Simulation summary

r2SCAN+D3(BJ) run on ordered GaI0.5Br0.5 [C2/m] finished: heat of formation = -0.66 eV atom⁻¹